DFT results

Lu2Au2In in P4/mbm by DFT (r2SCAN) => mean Bader charge (Lu) 1.72 e, mean Bader charge (Au) -1.59 e, mean Bader charge (In) -0.26 e
CuTiPSe5 in P-1 by r²SCAN+rVV10 => mean Bader charge (Cu) 0.37 e, mean Bader charge (Ti) 1.68 e, mean Bader charge (P) 0.51 e, mean Bader charge (Se) -0.51 e
Ir2(SO4)3 in R-3 by DFT (r2SCAN) => mean Bader charge (Ir) 1.68 e, mean Bader charge (S) 4.08 e, mean Bader charge (O) -1.30 e
Mg4Rh3Pt in I4/mmm by DFT (r2SCAN) => mean Bader charge (Mg) 1.60 e, mean Bader charge (Rh) -1.49 e, mean Bader charge (Pt) -1.90 e
Na4PuMo4O16 in I4_1/a by r²SCAN+U => mean Bader charge (Na) 0.90 e, mean Bader charge (Pu) 2.65 e, mean Bader charge (Mo) 2.77 e, mean Bader charge (O) -1.08 e
C24H22N8O8Zn in P-1 by r²SCAN+rVV10 => mean Bader charge (Zn) 1.40 e, mean Bader charge (C) 0.24 e, mean Bader charge (O) -0.75 e, mean Bader charge (N) -0.76 e, mean Bader charge (H) 0.22 e
ScCuBi2 in P4/nmm by DFT (r2SCAN) => mean Bader charge (Sc) 1.50 e, mean Bader charge (Cu) -0.26 e, mean Bader charge (Bi) -0.62 e
Sc4GeP2 in Cmcm by DFT (r2SCAN) => mean Bader charge (Sc) 1.53 e, mean Bader charge (Ge) -2.12 e, mean Bader charge (P) -2.00 e
BiMg2VO6 in Pnma by DFT (r2SCAN) => mean Bader charge (Bi) 1.90 e, mean Bader charge (Mg) 1.76 e, mean Bader charge (V) 2.27 e, mean Bader charge (O) -1.28 e
Li2TaO3 in Fddd by DFT (r2SCAN) => mean Bader charge (Li) 0.90 e, mean Bader charge (Ta) 2.43 e, mean Bader charge (O) -1.41 e
Hf3Zr3Sn2 in Pmmm by DFT (r2SCAN) => mean Bader charge (Hf) 0.45 e, mean Bader charge (Zr) 0.63 e, mean Bader charge (Sn) -1.62 e
La4YPd15 in P4/mmm by DFT (r2SCAN) => mean Bader charge (La) 1.47 e, mean Bader charge (Y) 1.74 e, mean Bader charge (Pd) -0.51 e
RhGeTe in P2_1/c by DFT (r2SCAN) => mean Bader charge (Rh) -0.37 e, mean Bader charge (Ge) 0.42 e, mean Bader charge (Te) -0.04 e
LaAgZnAl2 in I-4m2 by DFT (r2SCAN) => mean Bader charge (La) 1.46 e, mean Bader charge (Ag) -1.43 e, mean Bader charge (Zn) -0.83 e, mean Bader charge (Al) 0.40 e
CsCd4Sb3 in P4/mmm by r²SCAN+rVV10 => mean Bader charge (Cs) 0.76 e, mean Bader charge (Cd) 0.35 e, mean Bader charge (Sb) -0.72 e
Au5Si2Te7 in C2 by r²SCAN+rVV10 => mean Bader charge (Au) -0.25 e, mean Bader charge (Si) 0.70 e, mean Bader charge (Te) -0.02 e
Y2CoZn in P2_1/m by DFT (r2SCAN) => mean Bader charge (Y) 1.45 e, mean Bader charge (Co) -1.67 e, mean Bader charge (Zn) -1.23 e
Hf2Fe in Fd-3m by DFT (r2SCAN) => mean Bader charge (Hf) 0.81 e, mean Bader charge (Fe) -1.61 e
Ag3Te2 in Ibam by DFT (r2SCAN) => mean Bader charge (Ag) 0.19 e, mean Bader charge (Te) -0.28 e
CaAu6Ge2 in P4/mmm by DFT (r2SCAN) => mean Bader charge (Ca) 1.48 e, mean Bader charge (Au) -0.30 e, mean Bader charge (Ge) 0.14 e
C12H12CoN2O6V2 in P-1 by r²SCAN+rVV10 => mean Bader charge (N) -1.33 e, mean Bader charge (H) 0.07 e, mean Bader charge (Co) 1.44 e, mean Bader charge (V) 2.25 e, mean Bader charge (C) 0.17 e, mean Bader charge (O) -1.02 e
Y2Pt3AgGe4 in P-4m2 by DFT (r2SCAN) => mean Bader charge (Y) 1.81 e, mean Bader charge (Pt) -1.33 e, mean Bader charge (Ag) -0.27 e, mean Bader charge (Ge) 0.16 e
MgNbRhZn in F-43m by DFT (r2SCAN) => mean Bader charge (Mg) 1.59 e, mean Bader charge (Nb) 0.92 e, mean Bader charge (Rh) -1.90 e, mean Bader charge (Zn) -0.60 e
VMnCAs in P-3m1 by DFT (r2SCAN) => mean Bader charge (V) 1.35 e, mean Bader charge (Mn) 1.06 e, mean Bader charge (C) -1.61 e, mean Bader charge (As) -0.80 e